{"formula": "Zr3AlC2 MAX phase", "sg": "P63/mmc", "case": "Y substituting for Zr (6-fold site), 1 in 18", "xc": "r2SCAN", "lattice parameter along the a axis [Å]": 3.348, "lattice parameter c [Å]": 20.03, "doped-site bond distance d_avg, averaged over the 6 nearest neighbours [Å]": 2.473, "lattice volume change on a per-atom basis [%]": 1.248}
{"formula": "cubic RhPt3", "sg": "Pm-3m", "case": "platinum-site palladium, 16.7% Pd doping", "xc": "r2SCAN", "lattice parameter along the a axis [Å]": 3.900, "doped-site bond distance d_avg, averaged over the 12 nearest neighbours [Å]": 2.758, "lattice volume change on a per-atom basis [%]": -0.447}
{"formula": "tetragonal Hf2Ni", "sg": "I4/mcm", "xc": "r2SCAN", "lattice parameter along the a axis [Å]": 6.375, "lattice parameter c [Å]": 5.234, "lab value": "a = 6.405, c = 5.252 Å"}
{"formula": "orthorhombic ordered Mg0.25Cd0.75Te", "sg": "Amm2", "case": "cadmium-site bismuth (site 1 of 2), 8.33% Bi doping", "xc": "r2SCAN", "lattice parameter along the a axis [Å]": 4.634, "unit-cell parameter b [Å]": 9.227, "lattice parameter c [Å]": 13.31, "doped-site bond distance d_avg, averaged over the 4 nearest neighbours [Å]": 3.128, "lattice volume change on a per-atom basis [%]": 1.967}